{"compound": "gaseous MoCl(PMe3)⁺", "system": "quintet, cation of: chloro(trimethylphosphine)molybdenum", "method": "ωB97X-D3(BJ)", "Hirshfeld charge on the Mo atom [e]": 0.63, "Hirshfeld charge on the Cl atom [e]": -0.17, "Hirshfeld charge on the trimethylphosphine ligand [e]": 0.54, "Hirshfeld spin population on the Mo atom": 3.69, "Hirshfeld spin population on the Cl atom": 0.18, "Hirshfeld spin population on the trimethylphosphine ligand": 0.13}
{"compound": "gaseous MoCl4(NEtMe)", "system": "name: tetrachloro(ethylmethylamido)molybdenum", "method": "ωB97X-D3(BJ)", "Hirshfeld charge on the Mo atom [e]": 0.67, "least positive Hirshfeld charge on one Cl atom [e]": -0.27, "most positive Hirshfeld charge on one Cl atom [e]": -0.17, "Hirshfeld charge on the ethylmethylamido ligand [e]": 0.20, "Hirshfeld spin population on the Mo atom": 0.83, "lowest Hirshfeld spin population on one Cl atom": 0.04}